1. CoIn₄ (P4/mmm): r2SCAN+rVV10 ħω_p,a 5.52 eV, unscreened plasma frequency along b 5.52 eV, plasma frequency ωp along c 3.92 eV, ωp (maximum over directions) 5.52 eV
2. GeSbTe₃ (R3m): r2SCAN+rVV10 ħω_p,a 4.28 eV, unscreened plasma frequency along b 4.28 eV, plasma frequency ωp along c 3.18 eV, ωp (maximum over directions) 4.28 eV
3. L10 PdPt (P4/mmm): r2SCAN+rVV10 ħω_p,a 7.63 eV, unscreened plasma frequency along b 7.63 eV, plasma frequency ωp along c 7.28 eV, ωp (maximum over directions) 7.63 eV
4. Li₃InGe (R3m): r2SCAN+rVV10 ħω_p,a 3.16 eV, unscreened plasma frequency along b 3.16 eV, plasma frequency ωp along c 2.38 eV, ωp (maximum over directions) 3.16 eV
5. MoIn₄ (Im3̄m): r2SCAN+rVV10 ħω_p,a 1.21 eV, unscreened plasma frequency along b 1.21 eV, plasma frequency ωp along c 1.21 eV, ωp (maximum over directions) 1.21 eV
6. Ba₂Rh₂Sn (C2/c): r2SCAN+rVV10 ħω_p,a 3.10 eV, unscreened plasma frequency along b 2.11 eV, plasma frequency ωp along c 2.58 eV, ωp (maximum over directions) 3.33 eV
7. MgCu₂ (Cmcm): r2SCAN+rVV10 ħω_p,a 8.22 eV, unscreened plasma frequency along b 7.37 eV, plasma frequency ωp along c 7.69 eV, ωp (maximum over directions) 8.22 eV
8. Hf₅Te₄ (I4/m): r2SCAN+rVV10 ħω_p,a 2.66 eV, unscreened plasma frequency along b 2.66 eV, plasma frequency ωp along c 2.73 eV, ωp (maximum over directions) 2.73 eV
9. Sn₅SbTe₄ (I4/m): r2SCAN+rVV10 ħω_p,a 3.64 eV, unscreened plasma frequency along b 3.64 eV, plasma frequency ωp along c 4.39 eV, ωp (maximum over directions) 4.39 eV
10. HfTa₂Te₆ (C2/m): r2SCAN+rVV10 ħω_p,a 1.78 eV, unscreened plasma frequency along b 3.55 eV, plasma frequency ωp along c 2.40 eV, ωp (maximum over directions) 3.55 eV
11. CsTl4Sb2 (Cmmm): r2SCAN+rVV10 ħω_p,a 3.00 eV, unscreened plasma frequency along b 2.50 eV, plasma frequency ωp along c 3.14 eV, ωp (maximum over directions) 3.14 eV
12. Ta₅Ge₂As (I4/mcm): r2SCAN+rVV10 ħω_p,a 4.80 eV, unscreened plasma frequency along b 4.80 eV, plasma frequency ωp along c 4.82 eV, ωp (maximum over directions) 4.82 eV
13. Co₂SbTe₂ (P6₃/mmc): r2SCAN+rVV10 ħω_p,a 4.55 eV, unscreened plasma frequency along b 4.55 eV, plasma frequency ωp along c 2.35 eV, ωp (maximum over directions) 4.55 eV
14. KTa₂Te₄ (C2/m): r2SCAN+rVV10 ħω_p,a 1.07 eV, unscreened plasma frequency along b 2.39 eV, plasma frequency ωp along c 1.22 eV, ωp (maximum over directions) 2.39 eV
15. Y2Zn2Te (P-6m2): r2SCAN+rVV10 ħω_p,a 3.23 eV, unscreened plasma frequency along b 3.23 eV, plasma frequency ωp along c 2.09 eV, ωp (maximum over directions) 3.23 eV
16. TlPb2Se3 (P-3m1): r2SCAN+rVV10 ħω_p,a 3.58 eV, unscreened plasma frequency along b 3.58 eV, plasma frequency ωp along c 3.70 eV, ωp (maximum over directions) 3.70 eV